DFT results

AM05 gives Ca2PdZn2 (#12) a mean atomic volume of 21.2 A^3/atom.
hybrid DFT (HSE06) predicts that ordered In2.5Ga0.5S4 (#82) (under uniaxial strain of -1% in the [110] direction) has a calculated bandgap energy of 0.00 eV.